Simulation summary

EAM (force field) gives AgCu2 in C2/m a shear modulus (VRH average) of 34.85 GPa, a VRH-averaged elastic modulus E of 95.92 GPa, an energy relative to the P63/mmc phase of -182.8 meV per atom, a ν (Hill average) of 0.376, a speed of sound (longitudinal, polycrystalline) of 4.295 km s⁻¹ and a shear sound speed (polycrystalline) of 1.913 km s⁻¹. PET-OMat-S (machine-learned potential) gives PbGe7SeTe7 in Cm a shear modulus (VRH average) of 16.80 GPa, a VRH-averaged elastic modulus E of 42.50 GPa, a ν (Hill average) of 0.265, a speed of sound (longitudinal, polycrystalline) of 2.950 km s⁻¹, a shear sound speed (polycrystalline) of 1.668 km s⁻¹ and a Debye temperature from elastic constants of 179.8 K.